Simulation summary

## orthorhombic Ag1 O3 V1 (No. 63)
r²SCAN results
mean Bader basin volume (Ag): 22.5 Å³
mean Bader basin volume (V): 7.1 Å³
mean Bader basin volume (O): 15.9 Å³

## tetragonal Ca4 Ga1 Mg3 (No. 123)
r²SCAN results
nearest neighbours (Ca–Ga): 3.20 Å
nearest neighbours (Ca–Mg): 3.41 Å

## orthorhombic Cr1 Cu1 Fr2 S4 (No. 70)
HSE results
calculated least direct gap: 1.17 eV

## KTi2SbO6 (C2/c), 121Sb Mössbauer spectrum
r²SCAN results
isomer shift against InSb (Sb): -3.72 mm/s
quadrupole coupling (Sb): 14.92 mm/s
field gradient Vzz (Sb): -34.0 ×10²¹ V/m²
field gradient's asymmetry (Sb): 0.11

## monoclinic Au2 Pa1 Rb2 Te4 (No. 12)
r2SCAN+rVV10 results
magnetic moment: 0.00 μB/atom

## PrRuO3 (Pnma)
r2SCAN shifted to the HSE06 gap results
refractive index at long wavelengths: 2.98
electronic permittivity: 8.88
refractive index at 589 nm: 2.65
birefringence at long wavelengths: 0.075
birefringence at 589 nm: 0.810
onset of direct absorption at 1 per μm: 1.75 eV

## orthorhombic Cu2 Pd1 Pt2 (No. 65)
r²SCAN results
unscreened plasma energy of free electrons: 6.46 eV
least unscreened plasma energy over polarisations: 4.86 eV
plasmonic quality −ε1/ε2 at 633 nm: 0.81
sunlight absorbed by an opaque piece: 27 %
daylight through a 10 nm film: 24 %
width of hyperbolic range: 0.00 eV

## monoclinic Br1 Rb1 Te2 Th1 (No. 11)
r2SCAN+rVV10 results
volume: 41.4 Å³/atom